formula  system  functional  remark  result
chlorinated α-Al2O3(0001), with 5.1 terminal Cl and 5.1 bridging OH per nm²  surface Al atom (bonded to 6 O; 3.6 Å below the surface's top heavy atom; one of 14 alike)  r2SCAN ΔSCF on r2SCAN+rVV10 geometries  its lab check passed, but had no case like this; its calibration, in a metal, may not carry over  Al 2p3/2 photoelectron peak position on a vacuum-referenced binding-energy scale calibrated with one experimental line 81.09 eV
bare RuAl (110) substrate  surface Al atom (bonded to 6 Ru and 3 Al, and to Cl of the adsorbate; level with the adsorbate-free surface's top heavy atom; one of 2 alike) beside reacted SiMe2Cl2 (split into C2H6Si (on Ru) and 2 × Cl (on Al and Ru)), coverage 1.00 per nm²  r2SCAN ΔSCF on r2SCAN+rVV10 geometries  its lab check passed, but had no case like this; its calibration, in a metal, may not carry over; other products may be lower  Fermi-referenced Al 2p3/2 XPS binding energy calibrated to a single measured peak 72.23 eV
AlN(0001) slab with three F adatoms per four first-layer Al atoms  surface Al atom (bonded to 3 N and F; 1.8 Å below the adsorbate-free surface's top heavy atom; Al-N 1.86 to 1.92 Å, Al-F 1.92 Å; one of 2 alike) beside reacted HCl (split into Cl (on Al) and H (on F)), coverage 1.00 per nm²  HSE06 ΔSCF on r2SCAN+rVV10 geometries  its lab check passed, but had no case like this; the slab has an unscreened polarization field; the slab's own field lowers the top's lines by roughly 0.55 eV against the substrate's; its calibration, in a metal, may not carry over; other products may be lower  Al 2p3/2 binding energy (referenced to the vacuum level of the adsorbate-free surface, calibrated to one measured line) 81.00 eV
α-cristobalite SiO<sub>2</sub>(101) slab with single (Q3) silanols at a coverage of 4.9 nm⁻²  Al atom (bonded to 3 O, and to O of the surface) of intact adsorbed Al(OiPr)3, coverage 0.61 per nm²  PBEsol ΔSCF on r2SCAN+rVV10 geometries  its lab check passed, but had no case like this; its calibration, in a metal, may not carry over  Al 2p3/2 binding energy (referenced to the vacuum level of the adsorbate-free surface, calibrated to one measured line) 79.31 eV
adsorbate-free Al (111) facet  surface Al atom (bonded to 9 Al, and to Ru of the adsorbate; 0.2 Å above the adsorbate-free surface's top heavy atom; one of 3 alike) beside the adsorbed product of the step Ru(dmbd)(CO)3 → Ru(dmbd)(CO)2* + CO* (dmbd = 2,3-dimethylbutadiene), coverage 0.91 per nm²  RPBE ΔSCF on r2SCAN+rVV10 geometries  its lab check passed, but had no case like this; the product may have lower forms  Fermi-referenced Al 2p3/2 XPS binding energy calibrated to a single measured peak 72.87 eV; Al 2p3/2 CLS relative to the substrate component 0.23 eV
bare NiAl(110)  surface Al atom (bonded to 6 Ni and 4 Al, and to Br of the adsorbate; 0.1 Å above the adsorbate-free surface's top heavy atom; one of 2 alike) beside reacted SiBr4 (split into Br3Si (on Al and Ni) and Br (on Al and Ni)), coverage 1.08 per nm²  r2SCAN ΔSCF on r2SCAN+rVV10 geometries  its lab check passed, but had no case like this; its calibration, in a metal, may not carry over; other products may be lower  Fermi-referenced Al 2p3/2 XPS binding energy calibrated to a single measured peak 72.76 eV
TiN(111) slab capped by a complete O plane in place of the next N plane, with one O–H bond per three capping O atoms  Al atom (bonded to 2 C and Cl, and to O of the surface) of intact adsorbed AlMe2Cl, coverage 1.08 per nm²  RPBE ΔSCF on r2SCAN+rVV10 geometries  its lab check passed, but had no case like this; an idealized termination; its calibration, in a metal, may not carry over  Fermi-referenced Al 2p3/2 XPS binding energy calibrated to a single measured peak 73.55 eV
Ru(0001)-p(2×2)-O (θ = 1/4, hcp sites)  Al atom (bonded to 2 H and N, and to O of the surface) of intact adsorbed AlH3(NMe3), coverage 0.99 per nm²  r2SCAN ΔSCF on r2SCAN+rVV10 geometries  its lab check passed, but had no case like this; its calibration, in a metal, may not carry over; at best metastable, as a reacted form is lower  Fermi-referenced Al 2p3/2 XPS binding energy calibrated to a single measured peak 72.93 eV